Simulation summary

When Si on Al's site next to Ti on Al's site in wurtzite AlN in P63mc (charge -1, spin 3/2, about C1 symmetry, nucleus: Al with 4 N at 1.85 to 1.91 Å, 5.24 Å from the atom with the most spin) is calculated with PBEsol on HSE06 geometries (remark: the isotropic part lacks core polarization), the isotropic ²⁷Al hyperfine coupling a is 20.6 MHz and the axial ²⁷Al hyperfine coupling b (A∥ = a + 2b) is 0.73 MHz.